{"formula": "TaPdNiTe3", "case": "neutral missing Ta atom in a sheet, simulation box of 36 atoms", "xc": "DFT-PBEsol", "height between the outermost atoms [Å]": 4.123, "mean outward shift of the defect site's first shell of neighbours [Å]": -0.048, "largest shift of a host atom [Å]": 0.614}
{"formula": "rhombohedral Y2Co3Ge", "sg": "R-3m", "case": "Sc incorporated on the Y sublattice, on 1 of 8 sublattice sites", "xc": "DFT-r2SCAN", "lattice constant a [Å]": 5.215, "lattice constant c [Å]": 11.66, "mean distance from the doped site to its 16 nearest neighbours [Å]": 2.964, "change in volume per atom [%]": -1.326}
{"formula": "monoclinic Y3Pt2Ni", "sg": "P21/m", "xc": "DFT-HSE06", "density of states within about 0.4 eV of the Fermi level [states/eV per atom]": 0.515}
{"formula": "orthorhombic VPd (110) surface", "sg": "Pnma", "case": "film 3.9 angstroms in thickness", "xc": "DFT-PBEsol", "density of states within about 0.2 eV of the Fermi level [states/eV per atom]": 1.247}
{"formula": "cubic Nb3V (110) surface", "sg": "Fm-3m", "case": "film 4.5 angstroms in thickness", "xc": "optB88-vdW", "remark": "doubtful: it includes the strain energy of another functional's geometry", "surface energy [J/m²]": 2.31}
{"formula": "MoCoGa", "sg": "F-43m", "xc": "DFT-PBEsol", "bulk modulus [GPa]": 204}
{"formula": "orthorhombic TiSnS4 (110) surface", "sg": "Imma", "case": "film 10.0 angstroms in thickness", "xc": "PET-MAD-S 1.6 (machine-learned potential)", "surface energy [J/m²]": 0.42}
{"formula": "triclinic CrAu8Ag2 (010) surface", "sg": "P-1", "case": "film 9.8 angstroms in thickness", "xc": "HISS", "remark": "not the ground state", "net moment [μB per atom]": 0.44}